Simulation summary

TiNiGe2 (Pmn21), (100) surface, 9.7 Å film
functional: optB88-vdW
work function: 4.3 eV

PdNiIn3 (P3m1), (11-20) surface, 6.7 Å film
functional: DFT (PBEsol)
work function: 4.4 eV